## clean Ru(0001) surface, reaction HfCp2Me2 → C12H15Hf* + H* (by C-H scission; HfCp2Me2 = bis(cyclopentadienyl)dimethylhafnium) at a full inhibitor layer of aniline (bound by aniline → C6H6N* + ½ H2; 1.9 per nm²), less one molecule per cell,, lateral cell area: 1.57 nm²
r²SCAN+rVV10 results
qB(reacting Ru, TS) from Bader charge analysis: 0.04 e
qB(reacting C, TS) from Bader charge analysis: -0.30 e
qB(reacting H, TS) from Bader charge analysis: 0.00 e

## pristine TiN(100), reaction RuO4 → RuO3* + O* at a full inhibitor layer of benzaldehyde (bound by benzaldehyde → benzaldehyde*; 2.2 per nm²), less one molecule per cell,, surface cell area 1.78 nm², p = 10 Pa
transition-state theory on rev-vdW-DF2//r²SCAN+rVV10 results
remark: not checked against measurements; from a constrained structure, not a true saddle; its electronic state is in doubt; other bonds change too; with estimated vibrations
log10 of the rate constant of the reverse reaction in s⁻¹ at 250 °C: -2.6

## amorphous HfO2 (6.7 OH·nm⁻²) following chemisorption of Mo(cht)(CO)3 as Mo(cht)(CO)2* + CO, reaction Mo(cht)(CO)2* + H2 → MoH(cht)(CO)2* + H* (with that H on an atom that held the fragment, with further changes of bonds), lateral cell area: 1.19 nm²
HSE06-D3(BJ)//r²SCAN+rVV10 results
remark: not checked against measurements; one patch of a glass that a learned potential made; other bonds change too; the precursor's own reaction is doubtful; the reference surface relaxed to a lower form; the surface rearranged as it relaxed
reaction energy from the separated reactants to the adsorbed products: 0.39 eV

## clean W(110) surface, reaction C3H7O* + H2O → iPrOH + OH* at a full inhibitor layer of isopropanol (bound by iPrOH → C3H7O* + ½ H2; 4.0 per nm²), surface cell area 1.48 nm², p = 10 Pa
transition-state theory on optB88-vdW//r²SCAN+rVV10 results
remark: r2SCAN+rVV10 missed its lab check on layers' densities and losses
Ea,des of the gaseous product at 250 °C (Arrhenius): 1.02 eV
log10 of the desorption rate constant of the gaseous product in s⁻¹ at 250 °C: 8.6